When YRuB2 (No. 62) is calculated with phonons alone in r2SCAN, at 300 K, the r2SCAN electron mean free path at room temperature is 1.2 nm.

When B2S3 (P21/c) is calculated with Meep, on r2SCAN+rVV10 with the gap of HSE06, the metalens zone efficiency at 532 nm is 45.4 %.

When ScZr3N4 (No. 166) is calculated with G₀W₀@r2SCAN, the τe at 2 eV (G₀W₀) is 6.5 fs, the electron IMFP at 2 eV (G0W0) is 5.3 nm, the electron IMFP at 5 eV (G0W0) is 1.1 nm, the inelastic lifetime τ of 2 eV holes in the G0W0 approximation is 6.2 fs and the hot-hole inelastic mean free path λh at 2 eV from one-shot GW is 4.8 nm.

When Hf3SnO8 (No. 1) is calculated with r²SCAN, the ε_elec from r2SCAN is 4.46.

We ran r2SCAN+rVV10 on Cd5OS4 (No. 82) (remark: without LO-TO splitting) and found that its highest-frequency Γ mode without LO–TO splitting is 410 1/cm.

We ran r²SCAN on Zr5S7 (No. 2) and found that its median-to-maximum ratio of the plasma frequencies along the three principal axes is 0.81, its flat-surface absorptance averaged over the solar spectrum is 43 %, its light transmittance τv of a layer of thickness 10 nm under daylight illumination is 63 %, its −Re(ε)/Im(ε) at a wavelength of 633 nm is 1.08, its power reflection coefficient at 633 nm is 64 % and its reflectance difference between polarizations at 633 nm is 9 points.

We ran r2SCAN+rVV10 on the HoPtSb (100) surface (No. 216) and found that its γ_surf is 1.48 J/m2.

When GeSi3O8 (P3221) is calculated with r²SCAN, the ε_elec from r2SCAN is 2.50.

When L21 Ru2MnGa is calculated with r²SCAN, the magnetic moment is 0.00 μB/atom.

When inverse Heusler Fe2CoGa is calculated with r²SCAN, the D_calc is 8.49 g/cm3, the decomposition energy (negative if stable) is 69 meV per atom, the cohesive energy Ec is 4.34 eV/atom and the density of states at the Fermi level is 0.69 per eV per atom.

When Mn2Co3Si (P63/mmc) is calculated with PBEsol, the volume per atom is 11.0 Å3/atom.

When Sc3TiN4 (No. 221) is calculated with r²SCAN, the magnetic moment is 0.00 μB/atom.